First-principles data

Calculations on the surface reaction CH₃CH₂OH_ads → CH₂CH₂OH_ads + H_ads on Ir(111) with 2.9 × 10¹⁴ cm⁻² of preadsorbed CH₂CHCH₂ (1.03 nm² cell) with harmonic transition-state theory on r2SCAN+rVV10//rev-vdW-DF2 (remark: the same calculation in rev-vdW-DF2 missed its lab check on clean surfaces' barriers) yield a log10 of the forward rate coefficient in s⁻¹ at 200 °C of 4.4, a log10 of the forward rate coefficient in s⁻¹ at 300 °C of 5.6, a log10 of the forward rate coefficient in s⁻¹ at 400 °C of 6.4 and a log10 of the reverse rate coefficient in s⁻¹ per surface site at 300 °C, for unit coverages of the reacting species of 4.4.

With harmonic transition-state theory on rev-vdW-DF2, we obtain for the elementary step cod* → cyclo[CCH₂CH₂CHCHCH₂CH₂CH]* + H* on the Rh(100) surface (cod: 1,5-cyclooctadiene) (remark: this method missed its lab check on barriers) a log10 of the forward rate coefficient in s⁻¹ at 200 °C of 10.5, a log10 of the forward rate coefficient in s⁻¹ at 300 °C of 10.9, a log10 of the forward rate coefficient in s⁻¹ at 400 °C of 11.1, a log10 of the reverse rate coefficient in s⁻¹ per surface site at 300 °C, for unit coverages of the reacting species of 6.5 and a log10 of the reactive uptake coefficient per gas-surface collision at T = 300 °C of 0.0.

With harmonic transition-state theory on r2SCAN+rVV10//rev-vdW-DF2, we obtain for splitting of Ru(CH₃)(CO)₂* into co-products Ru(CO)₂* and CH₃* on the (0001) face of ruthenium (remark: the same calculation in rev-vdW-DF2 missed its lab check on barriers; a ligand is bound by another atom than usual) a log10 of the forward rate coefficient in s⁻¹ at 200 °C of 8.9, a log10 of the forward rate coefficient in s⁻¹ at 300 °C of 9.4, a log10 of the forward rate coefficient in s⁻¹ at 400 °C of 9.7 and a log10 of the reverse rate coefficient in s⁻¹ per surface site at 300 °C, for unit coverages of the reacting species of 5.9.

With harmonic transition-state theory on rev-vdW-DF2, we obtain for *MoF₆ → *MoF₅ + *F on Mo(321) predosed with oxygen to 10.8 atoms nm⁻² (1.11 nm² cell) (remark: this method missed its lab check on clean surfaces' barriers; the layer rearranges into a higher form than its reference, and a lower one may exist; it may split as it lands; may be too fast, as any rise to the separated fragments isn't counted; further bonds break past the saddle) a log10 of the forward rate coefficient in s⁻¹ at 200 °C of 9.4, a log10 of the forward rate coefficient in s⁻¹ at 300 °C of 9.9 and a log10 of the forward rate coefficient in s⁻¹ at 400 °C of 10.3.